r²SCAN run on SrBiO2I (Cmcm) finished: max. polar LO freq. = 563 cm-1
r²SCAN+rVV10 run on BaZnMnSe3 (Cmcm) finished: one-dimensional rms displacement of Ba atoms at 298 K = 0.118 Å, one-dimensional rms displacement of Zn atoms at 298 K = 0.108 Å, one-dimensional rms displacement of Mn atoms at 298 K = 0.126 Å, one-dimensional rms displacement of Se atoms at 298 K = 0.105 Å
r²SCAN run on Hf2TlC (P63/mmc) finished: phonon energy ħω below which 50% of the resistivity ρ(77 K) arises = 13 meV
HSE06 with spin–orbit coupling run on orthorhombic Ca4NF5 (#71), free holes finished: thermopower S with 1e+18 carriers/cm³ at 900 K = 807 uV/K, thermopower S with 1e+19 carriers/cm³ at 900 K = 609 uV/K, thermopower S with 1e+20 carriers/cm³ at 900 K = 411 uV/K, thermopower S with 1e+21 carriers/cm³ at 900 K = 215 uV/K
r²SCAN run on zinc blende beryllium polonide (#216), calculated at 300 K finished: frequency at which the normalised accumulated lattice thermal conductivity for 100 nm crystallites reaches 50% = 69 cm-1, frequency at which the normalised accumulated lattice thermal conductivity for 100 nm crystallites reaches 90% = 100 cm-1
r²SCAN run on tetragonal RbCuC2 (#131) finished: vib. free energy (50 K) = 67 meV/atom, vib. free energy (100 K) = 62 meV/atom, vib. free energy (200 K) = 41 meV/atom, vib. free energy (298 K) = 11 meV/atom, vib. free energy (600 K) = -116 meV/atom, vib. free energy (1000 K) = -339 meV/atom
r²SCAN run on Cu3Au-type VIr3 (remark: without LO-TO splitting) finished: top zone-centre optical mode = 183 cm-1
r²SCAN+U run on Sr2Cr3O8 (P-1) finished: specific isochoric heat capacity cv at T = 298 K = 0.534 J g⁻¹ K⁻¹
r²SCAN run on La2O2(O2) (C2/m) finished: averaged La self-IFC = 203 N/m, averaged O self-IFC = 152 N/m
r²SCAN+U run on monoclinic iron(III) tantalate (#13), calculated at 300 K finished: intragrain lattice thermal conductivity along a for a grain size of 100 nm = 6.2 W/m-K, κL ∥ b (within one 100 nm grain) = 4.1 W/m-K, κL ∥ c (within one 100 nm grain) = 7.4 W/m-K
r²SCAN run on MgMnTiS4 (Imma) finished: one-dimensional rms displacement of Mg atoms at 298 K = 0.107 Å, one-dimensional rms displacement of Mn atoms at 298 K = 0.115 Å, one-dimensional rms displacement of Ti atoms at 298 K = 0.114 Å, one-dimensional rms displacement of S atoms at 298 K = 0.101 Å
r²SCAN run on cubic ordered Mg0.75Cd0.25Te (#215) finished: Fröhlich coupling constant αh = 1.2, dimensionless Fröhlich coupling strength for conduction electrons = 0.53